Simulation summary

Li on Ni's site in amorphous Ni50Ta50, mean over sites by r2SCAN (remark: not checked against measurements; a learned potential made the glass; some hops end in hardly any well; only 2 sites gave a value; sites were chosen for an easy hop of the host's atom) -> barrier to jump into a neighbouring Ni vacancy 1.13 eV